At the SevenNet-0 (machine-learned potential) level, AgIn5S8 in F-43m (+1% biaxial strain in the (001) plane) shows an energy difference ΔE with respect to the unstrained lattice of 0.447 meV/atom and a mean in-plane stress σ_∥ (positive = tensile) of 0.303 GPa.

According to SevenNet-l3i5 (machine-learned potential), Cr2Te3 in #148 (uniaxial strain ∥ [0001]: +3.6%, transverse dimensions constant) has an energy difference ΔE with respect to the unstrained lattice of 5.043 meV/atom and an applied uniaxial stress (σ > 0 for tension) of 1.708 GPa.

According to LDA, a 2D sheet of GeSb2Se4 (remark: doubtful) has an E_vac − E_VBM of 4.92 eV.

According to r2SCAN, Fe4STe3 in Pmm2 (-1% biaxial strain in the (100) plane) has a density of states within about 0.2 eV of the Fermi energy of 0.659 states/eV per atom, a spin polarization near the Fermi level of 17.15 % and a maximum spin magnetic moment on a single atom of 2.589 μ_B.